Simulation summary

Crystal, Symmetry, Case, Functional, Remark, Result
gallium mononitride (GaN), P6₃mc, "perfect basal screw dislocation, Burgers vector 1/3⟨11-20⟩, line along ⟨11-20⟩, core structure: glide set, reconstructed with a double period, dipole array with cores 16 Å apart", HSE06 on r²SCAN geometries, the same calculation in r2SCAN missed its lab check, relative core energy ΔE_core (vs the r2SCAN ground-state core) 0.214 eV/Å
carbon (C), Fd-3m, "30° Shockley partial, Burgers vector 1/6⟨112⟩, line along ⟨110⟩, glide plane (111), core structure: shuffle set, without the glide set's core column, dipole array with cores 12 Å apart", HSE06 on r²SCAN geometries, the same calculation in r2SCAN missed its lab check, relative core energy ΔE_core (vs the r2SCAN ground-state core) 1.323 eV/Å
indium monophosphide (InP), F-43m, "90° Shockley partial, Burgers vector 1/6⟨112⟩, line along ⟨110⟩, glide plane (111), core structure: glide set, with the single-period reconstruction, dipole array with cores 20 Å apart", HSE06 on r²SCAN geometries, the same calculation in r2SCAN missed its lab check, "core energy relative to the lowest-energy core structure in r2SCAN, average of the In and P cores 0.033 eV/Å"
GaSb, F-43m, "perfect screw dislocation, Burgers vector 1/2⟨110⟩, line along ⟨110⟩, core structure: glide set, reconstructed with a double period, dipole array with cores 21 Å apart", dielectric-dependent r²SCAN hybrid on r²SCAN geometries, "the same calculation in r2SCAN missed its lab check; the lowest core is split in two, so its energy depends on the cell", relative core energy ΔE_core (vs the r2SCAN ground-state core) 0.045 eV/Å
Si, Fd-3m, "perfect screw dislocation, Burgers vector 1/2⟨110⟩, line along ⟨110⟩, core structure: shuffle set, in the middle of a six-membered ring, dipole array with cores 19 Å apart", dielectric-dependent r²SCAN hybrid on r²SCAN geometries, "the same calculation in r2SCAN missed its lab check; the lowest core is split in two, so its energy depends on the cell", relative core energy ΔE_core (vs the r2SCAN ground-state core) 0.254 eV/Å
gallium monoarsenide (GaAs), F-43m, "perfect 60° dislocation, Burgers vector 1/2⟨110⟩, line along ⟨110⟩, glide plane (111), core structure: Ga core: glide set, with a 5/7 ring and a single period; As core: glide set, with a 5/7 ring and its core atoms paired along the line, dipole array with cores 20 Å apart", r2SCAN, this method missed its lab check, "core energy relative to the lowest-energy core structure in r2SCAN, average of the As and Ga cores 0.024 eV/Å"
InN, P63mc, "perfect basal screw dislocation, Burgers vector 1/3⟨11-20⟩, line along ⟨11-20⟩, core structure: glide set, reconstructed with a double period, dipole array with cores 17 Å apart", r2SCAN, "this method missed its lab check; a filled level lies in the conduction band, which a lone core would probably empty", relative core energy ΔE_core (vs the r2SCAN ground-state core) 0.161 eV/Å
aluminum monophosphide (AlP), F-43m, "perfect 60° dislocation, Burgers vector 1/2⟨110⟩, line along ⟨110⟩, glide plane (111), core structure: shuffle set, with a fivefold column, dipole array with cores 18 Å apart", HSE06 on r²SCAN geometries, the same calculation in r2SCAN missed its lab check; depends a little on where the elastic correction puts the line, "core energy relative to the lowest-energy core structure in r2SCAN, average of the Al and P cores 0.136 eV/Å"